Calculated properties

Crystal  Space group  Case  Theory  Remark  Result
Co3 Ge1 Mn2  P3̄m1, no. 164  at 6 GPa  MACE-MPA-0 (machine-learned potential)  -  c44 87.52 GPa; Hill-averaged Poisson ratio 0.282; aggregate compressional wave velocity V_P 6.288 km/s; polycrystalline shear wave velocity 3.463 km/s; Θ_D (elastic) 509.4 K
Bi1 O2  Fm3̄m, no. 225  -  MS-B86bl  -  electronic density of states near the Fermi level (within about 0.4 eV) 0.581 states/eV per atom; total energy with respect to the rutile-type structure 119.5 meV/atom
KMn2Cl7  Cmmm  -  TM  not the ground state; doubtful: it includes the strain energy of another functional's geometry  E_form -1.2 eV atom⁻¹
C1 Se2  P4₂/mnm, no. 136  relaxed from P41212  SG4  doubtful: it includes the strain energy of another functional's geometry  energy relative to the P42/mnm phase -3.06 meV/atom
Cu2 Li2 Pd1  R3̄m, no. 166  -  DFT (LDA)  -  electronic density of states near the Fermi level (within about 0.2 eV) 0.259 states/eV per atom
TiCo5Al4  P4/mmm  -  SevenNet-l3i5 (machine-learned potential)  -  min. optical phonon freq. at Γ (imag. as negative) 83.70 cm^-1
Al3 As1 P2  C2/m, no. 12  C2/m ordering  rVV10  doubtful: it includes the strain energy of another functional's geometry  energy relative to the ordered Immm structure -0.924 meV/atom
Ir7 Ni1  I4/mmm, no. 139  -  SG4  -  min. optical phonon freq. at Γ (imag. as negative) 107.1 cm^-1
hexagonal Cr₂N  -  -  r2SCAN+rVV10  -  electronic density of states near the Fermi level (within about 0.2 eV) 0.979 states/eV per atom
Hf1 Ni1 Si4 Zr2  Pm, no. 6  ε_biax = -2.25% in the (010) plane  DFT-r2SCAN  -  maximum first-shell Si–neighbour separation r_max 3.108 Å; lattice strain Δd/d_0 of the (010) planes 1.978 %
Mg3 Se5 Te1 Zn3  P3m1, no. 156  -  DFT-r2SCAN  -  calculated minimum direct band gap 1.319 eV
Cr6SnSi  R-3  -  DFT-PBEsol  -  volume per atom 12 Å3/atom
Hf3WCo2Ge3  Amm2  -  DFT-r2SCAN  -  electronic density of states near the Fermi level (within about 0.2 eV) 0.504 states/eV per atom; shear modulus (VRH average) 97.32 GPa; Young's modulus E in the Hill approximation 248.6 GPa; Hill-averaged Poisson ratio 0.277; aggregate compressional wave velocity V_P 5.037 km/s; polycrystalline shear wave velocity 2.796 km/s
Mo1 Ru2 Ti1  P4/mmm, no. 123  -  PET-MAD-S 1.6 (machine-learned potential)  without LO-TO splitting  top zone-centre optical mode 286 cm^-1
In1 O4 Sb1  Cmcm, no. 63  -  DFT-r2SCAN  -  bulk modulus B 64 GPa
Ce3FeIn  Pm-3m  -  DFT-PBEsol  -  E_form -0.2 eV atom⁻¹